According to PET-OMAD-S+D3(BJ) (machine-learned potential), CsRb2Mg3H9 (R3m, rhombohedral) has a transverse speed of sound in a polycrystal of 2.686 km/s and an elastic Debye temperature of 363.1 K.

At the DFT (PBEsol) level, ordered PtAs0.5P1.5 (P2_1, monoclinic) shows a transverse speed of sound in a polycrystal of 3.462 km/s and an elastic Debye temperature of 453.7 K.

According to DFT (PBEsol), Ca3SSe2 (Immm, orthorhombic) has a transverse speed of sound in a polycrystal of 3.232 km/s and an elastic Debye temperature of 367.9 K.

According to DFT (PBEsol), Ba2SeS2 (C2/m, monoclinic) has a transverse speed of sound in a polycrystal of 1.978 km/s and an elastic Debye temperature of 212.4 K.

At the DFT (PBEsol) level, lithium metatitanate (Li2TiO3) (Imm2, orthorhombic) shows a transverse speed of sound in a polycrystal of 4.929 km/s and an elastic Debye temperature of 792.0 K.

According to PET-MAD-S 1.6 (machine-learned potential), PdPt5Ag2 (Immm, orthorhombic) has a transverse speed of sound in a polycrystal of 1.698 km/s and an elastic Debye temperature of 228.1 K.

At the MACE-MPA-0 (machine-learned potential) level, ZnIn2S2TeSe (P1, triclinic) shows a transverse speed of sound in a polycrystal of 1.897 km/s and an elastic Debye temperature of 205.8 K.

According to PET-OMAD-S (machine-learned potential), K3LaY2Te6 (C2/m, monoclinic) has a transverse speed of sound in a polycrystal of 1.790 km/s and an elastic Debye temperature of 180.6 K.